{"formula": "amorphous Si36N22C28H54 (SiCN:H, [H] = 39 at.%)", "case": "reaction Si-CH3 + NH3 → Si-NH2 + CH4 of one molecule with one Si-CH3 bond, at one 1.85 Å bond picked for a low product, with the attacked Si bonded to 2 N and 2 C, and the leaving C to 3 H and 1 Si at angles of 108°, 110° and 114° to the bond, in the product", "xc": "r2SCAN+rVV10", "remark": "the glass is a bond-switching model", "net atomic charge on the attacked Si (Bader) [e]": 3.05, "Bader effective charge of the N atom originating from the molecule [e]": -1.66}
{"formula": "porous organosilicate glass (SiCOH) with two methyl groups to three Si (modelled as Si27C18O45H54)", "case": "reaction Si-O + H2 → Si-H + H-O of one molecule with one Si-O bond, at one 1.62 Å bond picked for a low transition state, with the attacked Si bonded to 3 O and 1 C, and the leaving O to 2 Si at an angle of 136° to the bond, at the transition state", "xc": "r2SCAN+rVV10", "remark": "the glass is a bond-switching model", "net atomic charge on the attacked Si (Bader) [e]": 3.08, "Bader charge on the leaving O atom [e]": -1.56, "Bader charge of the molecule-derived attacking H [e]": -0.62, "net atomic charge of the transferred H from Bader analysis [e]": 0.60}